Computed values

Task: estimate the LAK result for the (110) surface of K2Se5 (C2/m) (12.3 Å film).
Answer: ionization potential 3.65 eV

Task: estimate the HISS result for a (11-20) film of KCuTe (about 11 Å thick (on the ordered crystal's own axes), with Cs for the outermost K).
Answer: ionization potential 4.11 eV

Q: What does r2SCAN give for the (11-20) surface of Mg2Cd2S3Te (P3m1) (6.3 Å film)?
A: The ionization potential is 5.78 eV.

Q: What does SCAN give for a (1 0 0)-oriented surface of lithium zirconium oxide Li2ZrO3 (Cmmm) (film 10.5 angstroms in thickness)?
A: The ionization potential is 5.24 eV.

Task: estimate the vdW-DF2 result for a (1 1 0)-oriented surface of calcium platinum arsenide CaPtAs (Pmc21) (film 11.7 angstroms in thickness).
Answer: ionization potential 3.79 eV

Task: estimate the r2SCAN+D3(BJ)-ATM result for the In4AlP3Sb2 (1 0 0) surface (I-4m2) (film 8.6 angstroms in thickness).
Answer: ionization potential 4.90 eV

Task: estimate the HISS result for the YAsS (0 1 0) surface (Pnma) (film 3.8 angstroms in thickness).
Answer: ionization potential 5.90 eV

Task: estimate the mTASK result for a two-dimensional structure of hafnium zirconium sulfide Hf3ZrS8.
Answer: ionization potential 6.86 eV

Q: What does v2-sregTM give for a (0 1 0)-oriented surface of indium gallium aluminum phosphide InGaAlP3 (Cc) (film 11.9 angstroms in thickness)?
A: The ionization potential is 5.47 eV.

Q: What does PBEsol give for the Na6OTe2 (10-10) surface (P-3m1) (film 11.8 angstroms in thickness)?
A: The ionization potential is 4.48 eV.

Task: estimate the PBE0@PBE result for a two-dimensional structure of Ga2SeS (R3m) (1-layer-thick film) (remark: doubtful).
Answer: ionization potential 6.73 eV

Q: What does PBEsol give for the SnGe4Se4Te (11-20) surface (R3m) (film 8.0 angstroms in thickness)?
A: The ionization potential is 4.77 eV.